{"formula": "intermediate in the aqueous cleavage of the Si-C bond of Si(OH)3-CH3 (a cluster model of a low-k organosilicate) by NH2O⁻", "case": "3 further explicit waters, etchant at 1 mol/L, associative path; at this point: adduct", "xc": "ωB97M-V/SMD//B3LYP-D4", "bond order (Wiberg) of the Si–C linkage to the departing fragment": 0.74, "central Si atomic charge (IAO) [e]": 1.76, "IAO atomic charge on the departing C atom [e]": -0.93}